Calculated properties

Ru4SiGe (Pmc2_1) / DFT-PBEsol / formation enthalpy -0.27 eV atom⁻¹
SrTiIrAl (F-43m) / DFT (LDA) / volume per atom 17.2 Å3/atom
cinnabar (mercury sulfide) (P3_221), +3% [1-100]/[11-20] shear strain / HSE06+D3 / me* 0.54 m_0 [measured: unstrained HgS (sphalerite, F-43m): electron mass 0.045 m_e]
titanium orthosilicate (TiSiO4) (Cmmm) / mBJ / calculated smallest direct gap 2.201 eV